r²SCAN gives LiDyO₂ (No. 62) an electron-polaron mass m_pol of 2.1 m0.
r²SCAN predicts that Sr₄PtZr₃O₁₂ (No. 2) has an electron-polaron mass m_pol of 1.0 m0.
r²SCAN gives Ag₂CuAsO₄ (No. 1) an electron-polaron mass m_pol of 1.5 m0.
r²SCAN predicts that Mg₄Nb₂O₉ (No. 165) has an electron-polaron mass m_pol of 3.7 m0.
r²SCAN predicts that YScO₃ (No. 73) has an electron-polaron mass m_pol of 1.6 m0.
r²SCAN gives Ca₂SiS₄ (No. 62) an electron-polaron mass m_pol of 2.0 m0.
r²SCAN+rVV10 and r²SCAN predicts that Sn(SCN)₂ (No. 2) has an electron-polaron mass m_pol of 5.1 m0 and a m_pol (holes) of 2.6 m0.
r²SCAN gives SrBiO₃ (No. 146) an electron-polaron mass m_pol of 9.6 m0.
r²SCAN predicts that schafarzikite-type MgSb₂O₄ has an electron-polaron mass m_pol of 2.1 m0.
r²SCAN gives MgSc₂HfS₆ (No. 146) an electron-polaron mass m_pol of 1.9 m0 and a m_pol (holes) of 0.89 m0.
r²SCAN predicts that Ruddlesden-Popper Sr₂HfO₄ (No. 139) has an electron-polaron mass m_pol of 1.6 m0.
r²SCAN gives Ga3AlP4 (P-43m) an electron-polaron mass m_pol of 0.41 m0.
r²SCAN+rVV10 and r²SCAN gives SrGeSe₂ (No. 26) an electron-polaron mass m_pol of 0.45 m0 and a m_pol (holes) of 0.57 m0.
r²SCAN gives LaAsO₃ (No. 11) an electron-polaron mass m_pol of 2.4 m0.
r²SCAN+rVV10 and r²SCAN gives Sr₃GeO (No. 74) an electron-polaron mass m_pol of 0.19 m0 and a m_pol (holes) of 0.16 m0.
r²SCAN predicts that SrWON₂ (No. 29) has an electron-polaron mass m_pol of 1.3 m0.
r²SCAN+rVV10 and r²SCAN predicts that In₂TeS₅ (No. 1) has an electron-polaron mass m_pol of 1.6 m0.
r²SCAN predicts that Ba4Mg(CN2)4F2 (P21/c) has an electron-polaron mass m_pol of 6.9 m0.
r²SCAN predicts that TiP2S6 (Fdd2) has an electron-polaron mass m_pol of 5.5 m0 and a m_pol (holes) of 2.6 m0.
r²SCAN gives Cu₂TiSe₃ (No. 12) an electron-polaron mass m_pol of 1.5 m0.
r²SCAN predicts that YPS (No. 62) has an electron-polaron mass m_pol of 0.37 m0.
r²SCAN+rVV10 and r²SCAN predicts that L-SbOF has an electron-polaron mass m_pol of 1.9 m0 and a m_pol (holes) of 3.2 m0.
r²SCAN predicts that LaScMoO₆ (No. 149) has an electron-polaron mass m_pol of 14 m0.
r²SCAN predicts that laurionite-type Pb(OH)Br has an electron-polaron mass m_pol of 2.4 m0.